DFT results

reaction MoH2Cp2* + H* → MoH2(Cp)* + CpH* on Mo(111)
functional: harmonic transition-state theory on r2SCAN+rVV10//rev-vdW-DF2
remark: the same calculation in rev-vdW-DF2 missed its lab check on barriers; the saddle is only one stage's, and another may be higher; the barrier may be far too high, as the path may not begin at the reactant's lowest pose; DFT didn't follow the whole path
common logarithm of the rate constant of the back reaction in s⁻¹ per site, at 300 °C and unit coverages: -1.0

the reaction AlH(CH3)2* → AlH(CH3)* + CH3* on Al/Ir-terminated IrAl(110) precovered with 7.8 Cl per nm², 1.02 nm² cell
functional: harmonic transition-state theory on optB88-vdW//rev-vdW-DF2
remark: the same calculation in rev-vdW-DF2 missed its lab check on clean surfaces' barriers; the layer rearranges into a higher form than its reference, and a lower one may exist; the saddle has no imaginary mode on a rigid slab; the surface itself rearranges; the barrier may be too low, as DFT didn't follow the whole path
common logarithm of the rate constant of the back reaction in s⁻¹ per site, at 300 °C and unit coverages: 4.5